Calculated properties

With r2SCAN+rVV10, we obtain for hydroxylated monoclinic-phase HfO2(-111) with 2.3 terminal OH/nm² and 2.3 bridging OH/nm², after adsorbing 3.1 HF/nm² (cell area 1.31 nm²) an average Bader charge on added F atoms coordinated to 1 Hf of -0.78 e and a mean F-Hf bond length for added F bonded to 1 Hf of 2.033 Å.